* SrPbZr₂O₆ (Pmm2): LDA (remark: doubtful: it includes the strain energy of another functional's geometry) enthalpy of formation -3.20 eV/atom
* InBP₂ (P-4m2): MACE-MPA-0 (machine-learned potential) enthalpy of formation 0.04 eV/atom
* FeCoPd2 (Fm-3m): PBE (remark: doubtful: it includes the strain energy of another functional's geometry) enthalpy of formation 0.14 eV/atom
* Sr₃ZrRhO₇ (I4mm): PBEsol enthalpy of formation -2.55 eV/atom
* β-Sn₃N₄: PBEsol (remark: doubtful: it includes the strain energy of another functional's geometry) enthalpy of formation 0.20 eV/atom
* Pd3Cd3Al2 (Pmm2): PBE enthalpy of formation -0.31 eV/atom
* PbZnTe2 (P-4m2): SCAN enthalpy of formation -0.25 eV/atom
* La₂BiAlO₆ (P-6m2): TPSS (remark: doubtful: it includes the strain energy of another functional's geometry) enthalpy of formation -2.72 eV/atom
* GePbCSn (Pmm2): optB86b-vdW (remark: doubtful: it includes the strain energy of another functional's geometry) enthalpy of formation 0.80 eV/atom
* alpha-SnO (P4/nmm): LDA enthalpy of formation -1.39 eV/atom [observed: formation enthalpy -286.2 kJ/mol (298 K)]
* InS (P6₃/mmc), starting from the P63/mmc structure: r2SCAN+D3(BJ) (remark: doubtful: it includes the strain energy of another functional's geometry) enthalpy of formation -0.75 eV/atom [observed: InS (Pnnm): formation enthalpy -133.9 kJ/mol (298 K)]
* Ru₂B₃ (P6₃/mmc): MS2 (remark: doubtful: it includes the strain energy of another functional's geometry) enthalpy of formation -0.23 eV/atom
* ordered Ba₀.₅Ca₀.₅Sb₂O₆ (P-31m): PBE enthalpy of formation -1.64 eV/atom
* Sc₃Mn₃B (Fd-3m): PBE enthalpy of formation -0.03 eV/atom
* HfZr₂Se₆ (I4/mmm): MACE-MPA-0 (machine-learned potential) enthalpy of formation -1.03 eV/atom
* MgSnSb2 (Ima2): r2SCAN (remark: doubtful: it includes the strain energy of another functional's geometry) enthalpy of formation -0.03 eV/atom
* Sc₃BiO₆ (R32), ordered, space group R3, 38% unlike pairs: PBEsol enthalpy of formation -3.01 eV/atom
* CaFeH₃ (Pm-3m): r2SCAN enthalpy of formation -0.36 eV/atom
* TiNbN₂ (P4/mmm): r2SCAN (remark: doubtful: it includes the strain energy of another functional's geometry) enthalpy of formation -1.45 eV/atom
* GeBiSbTe4 (R3m): rev-vdW-DF2 enthalpy of formation -0.02 eV/atom
* TiSeTe, atomically thin sheet: PET-OMat-S (machine-learned potential) enthalpy of formation -0.92 eV/atom
* HfTaSi₂ (R-3m): PET-OMat-S (machine-learned potential) enthalpy of formation -0.32 eV/atom
* Ga₂NAs (P-4m2): PET-OMAD-S (machine-learned potential) enthalpy of formation -0.17 eV/atom
* GeInGa₃Te₇ (P3m1): rev-vdW-DF2 (remark: doubtful: it includes the strain energy of another functional's geometry) enthalpy of formation -0.16 eV/atom